First-principles data

DFT (PBEsol) predicts that HgZnPt2F12 (space group P-1) has an electron effective mass m* of 2.73 m_0.